With DFT (r2SCAN), we obtain for TlCaZrF7 [Cmcm] a D_calc of 4.76 g cm⁻³, an energy relative to the most stable decomposition products of 2 meV per atom and an atomisation energy per atom of 5.32 eV atom⁻¹.
With DFT (r2SCAN), we obtain for Ba2InNbO6 [Fm-3m] a D_calc of 6.70 g cm⁻³, an energy relative to the most stable decomposition products of -61 meV per atom and an atomisation energy per atom of 5.90 eV atom⁻¹.
Calculations on CoOs3 [I4/mmm] with DFT (r2SCAN) yield a D_calc of 18.90 g cm⁻³, an energy relative to the most stable decomposition products of 569 meV per atom, an atomisation energy per atom of 6.70 eV atom⁻¹ and a N(EF) of 0.67 per eV per atom.
With DFT (r2SCAN), we obtain for PdAu4In2 [Cmmm] a D_calc of 13.80 g cm⁻³, an energy relative to the most stable decomposition products of 19 meV per atom, an atomisation energy per atom of 3.47 eV atom⁻¹ and a N(EF) of 0.36 per eV per atom.
Calculations on TiV3 [P4/nmm] with DFT (r2SCAN) yield a D_calc of 5.66 g cm⁻³, an energy relative to the most stable decomposition products of 25 meV per atom, an atomisation energy per atom of 4.66 eV atom⁻¹ and a N(EF) of 1.22 per eV per atom.
As measured, BeO (P42/mnm) has a density of 2.69 g/cm³ (β, tetragonal, theoretical density, high-temperature phase). As measured, BeO (P63mc) has a cohesive energy of 6.09 eV per atom. With DFT (r2SCAN), we obtain for BeO [P4_2/mnm] a D_calc of 2.91 g cm⁻³, an energy relative to the most stable decomposition products of 15 meV per atom and an atomisation energy per atom of 6.26 eV atom⁻¹.
Calculations on BaCr3(P2O7)2 [P2_1/c] with r2SCAN+U yield a D_calc of 3.75 g cm⁻³ and an energy relative to the most stable decomposition products of 40 meV per atom.
With DFT (r2SCAN), we obtain for BaHg [Pm-3m] a D_calc of 7.77 g cm⁻³, an energy relative to the most stable decomposition products of -46 meV per atom, an atomisation energy per atom of 1.84 eV atom⁻¹ and a N(EF) of 0.69 per eV per atom.
Experimentally, Ba2TiO4 (P21/c) has a density of 5.3 g/cm³ (pycnometric). Calculations on monoclinic Ba2TiO4 with DFT (r2SCAN) yield a D_calc of 5.16 g cm⁻³, an energy relative to the most stable decomposition products of -19 meV per atom and an atomisation energy per atom of 6.16 eV atom⁻¹.
With DFT (r2SCAN), we obtain for CuIn2Se4 [I-4] a D_calc of 5.48 g cm⁻³, an energy relative to the most stable decomposition products of 56 meV per atom, an atomisation energy per atom of 3.20 eV atom⁻¹ and a N(EF) of 0.71 per eV per atom.
With r2SCAN+rVV10, we obtain for US2O9 [P-1] a D_calc of 4.49 g cm⁻³, an energy relative to the most stable decomposition products of -22 meV per atom and an atomisation energy per atom of 5.15 eV atom⁻¹.
Calculations on Ag2HgSiSe4 [I-42m] with DFT (r2SCAN) yield a D_calc of 6.10 g cm⁻³, an energy relative to the most stable decomposition products of 16 meV per atom and an atomisation energy per atom of 2.94 eV atom⁻¹.
With r2SCAN+rVV10, we obtain for Mg3SeS2 [Cc] a D_calc of 2.54 g cm⁻³, an energy relative to the most stable decomposition products of 48 meV per atom and an atomisation energy per atom of 3.95 eV atom⁻¹.
With DFT (LDA), we obtain for Hf2SnN MAX phase [P63/mmc] a D_calc of 12.79 g cm⁻³, an energy relative to the most stable decomposition products of 23 meV per atom and a N(EF) of 0.36 per eV per atom.
In the lab, CuInTe2 (I-42d) shows a density of 6.1 g/cm³ (chalcopyrite). Calculations on chalcopyrite CuInTe2 with DFT (r2SCAN) yield a D_calc of 5.91 g cm⁻³ and an energy relative to the most stable decomposition products of -31 meV per atom.
With DFT (r2SCAN), we obtain for Sn3O4 [P2_1/c] a D_calc of 5.94 g cm⁻³, an energy relative to the most stable decomposition products of 15 meV per atom and an atomisation energy per atom of 4.61 eV atom⁻¹.